AlF3 + Al(CH3)3 → Al(CH3)F2 + Al(CH3)2F (gas-phase ligand exchange); ωB97X-D3(BJ); Al-C bond length in the first product (bond formed by the reaction) 1.92 Å; Mayer bond index for the Al-C bond formed in the first product 1.13; Al Hirshfeld charge (first product) 0.73 e; newly formed Al–F bond distance in product 2 1.67 Å; MBO of the newly formed Al–F bond in product 2 1.06; Hirshfeld charge on Al in the second product 0.65 e
the gas-phase insertion AlH(CH3)2 + SiF2 → AlH(SiF2CH3)(CH3); ωB97X-D3(BJ); Al···C separation in the product after cleavage of this bond 3.74 Å; Mayer bond index for the cleaved Al-C bond in the product 0.00; interatomic distance R(Al-Si) of the newly created bond in the product 2.46 Å; BO_Mayer(Al–Si) of the new bond in the product 0.89; interatomic distance R(Si-C) of the newly created bond in the product 1.85 Å; BO_Mayer(Si–C) of the new bond in the product 1.12
gaseous AlMeCl, name: chloro(methyl)aluminium; ωB97X-D3(BJ); distance between Al and C 1.962 Å; distance between Al and Cl 2.119 Å; C–Al–Cl valence angle 115 degrees
reactant complex of the gas-phase ligand exchange Pt(MeCp)(CH3)3 + Al(CH3)2Cl → Pt(MeCp)(CH3)2Cl + Al(CH3)3, spin-zero state; ωB97X-D3(BJ); Al–C distance (bond formed in the reaction) 2.89 Å; MBO of the Al–C bond that forms in the reaction 0.10